Formula  Case  Functional  Remark  l = 0 component of the spin population in the atom's PAW augmentation sphere [electrons]  p-projected spin density integrated over the atomic PAW sphere [electrons]  d-projected spin population within the atomic PAW sphere [electrons]
InGaZnO4 in the amorphous phase  Zn atom (neighbours O at 1.91, 1.93 and 1.95 Å; nearest metal In at 2.92 Å; 2.03 Å from the defect) at an O vacancy (charge +1; the missing O was bonded to 1 In and 3 Zn; nearest metals Zn at 2.0 Å, In at 2.1 Å, Zn at 2.2 Å, Zn at 2.5 Å and Zn at 3.4 Å)  HSE06 on r²SCAN geometries  a learned potential made the glass; it may ionize in a larger cell; this form is never the stable one in HSE06  0.011  0.010  0.005